Simulation summary

HSE06@PBE predicts that a freestanding sheet of AlIn<sub>4</sub>GaTe<sub>3</sub>Se<sub>3</sub> (isotropic in-plane strain of +0.75%) (remark: doubtful) has a valence band maximum below the vacuum level of 5.8 eV.
LDA gives a sheet of HfSSe (-1.6% uniaxial strain along a shortest lattice vector) a valence band maximum below the vacuum level of 5.7 eV.
LDA predicts that a freestanding sheet of GeTaVS<sub>6</sub> (uniaxial strain of +3% in the sheet plane, transverse to the shortest primitive vector) has a valence band maximum below the vacuum level of 5.8 eV.
r²SCAN predicts that a sheet of Ga2SeS (remark: doubtful) has a valence band maximum below the vacuum level of 6.2 eV.
LDA predicts that a sheet of ZrS2 (on the lattice of ZrSe2) has a valence band maximum below the vacuum level of 6.7 eV.
HSE06@PBE predicts that a freestanding sheet of Sb<sub>2</sub>S<sub>3</sub> (in the unit cell of Sb<sub>2</sub>Se<sub>3</sub>) has a valence band maximum below the vacuum level of 5.7 eV.
GGA-PBE predicts that a freestanding sheet of Sb<sub>2</sub>SeTe<sub>2</sub> (isotropic in-plane strain of +1%) (remark: doubtful) has a valence band maximum below the vacuum level of 5.6 eV.
GGA-PBEsol predicts that a freestanding sheet of In<sub>8</sub>Te<sub>4</sub>Se<sub>3</sub>S (isotropic in-plane strain of +3%) (remark: doubtful) has a valence band maximum below the vacuum level of 5.4 eV.
LDA predicts that a freestanding sheet of SnSb<sub>2</sub>Te<sub>4</sub> (isotropic in-plane strain of +0.75%) has a valence band maximum below the vacuum level of 5.1 eV.
PBE0@PBE gives a freestanding sheet of ordered Sn<sub>0.5</sub>Ge<sub>0.5</sub>S a valence band maximum below the vacuum level of 5.4 eV.
PBE+D3(BJ) gives a sheet of SnGeSb4Te8 (-1.6% uniaxial strain in its plane, at right angles to a shortest lattice vector) (remark: doubtful) a valence band maximum below the vacuum level of 4.8 eV.
GGA-PBEsol predicts that a freestanding sheet of SnZrS<sub>4</sub> has a valence band maximum below the vacuum level of 6.6 eV.
GGA-PBE gives a sheet of HgCl2 a valence band maximum below the vacuum level of 7.7 eV.
HSE06@PBE gives a freestanding sheet of InSe a valence band maximum below the vacuum level of 6.4 eV.
GGA-PBE gives a freestanding sheet of BN a valence band maximum below the vacuum level of 5.8 eV.
r²SCAN gives a freestanding sheet of ordered W<sub>0.5</sub>Mo<sub>0.5</sub>S<sub>2</sub> a valence band maximum below the vacuum level of 6.0 eV.